Simulation summary

Q: What does r2SCAN+SOC give for Y3Au4Si4 [#71]?
A: The density of states within about 0.4 eV of the Fermi level is 0.330 states/eV per atom.

Task: estimate the r2SCAN+rVV10 result for a sheet of Zr2TiTe6 [C2/m] (2 layers).
Answer: work function 5.03 eV

Task: estimate the PBEsol result for the (001) surface of LiBiF4 [I41/a] (5.6 Å film).
Answer: ionization energy 7.70 eV

Q: What does HSEsol give for a sheet of MnSn2O2Cl2 [#12] (2-layer) (remark: not the ground state)?
A: The magnetic moment is 0.71 μB per atom.

Q: What does PBE0 give for a N-on-O substitution (site 2 of 3) in Sr2MnGe2O7 melilite (site fraction 1/28)?
A: The net spin moment of the cell is 19 μB and the largest spin moment on one atom is 4.241 μB.

Q: What does vdW-DF2 give for the Ca2Ti2SnO8 (110) surface [#12] (film thickness 15.8 Å)?
A: The electron affinity is 3.67 eV.

Q: What does AM05 give for Cs2WOBr2Cl3 [#42] (remark: doubtful: it includes the strain energy of another functional's geometry)?
A: The energy of mixing from Cs2WOBr5 and Cs2WOCl5 in the I4mm structure is 2.004 meV/atom.

Task: estimate the PBEsol result for Na substituting for Bi in MgBi2O6 [P42/mnm] (1 in 8).
Answer: substitution energy 6.34 eV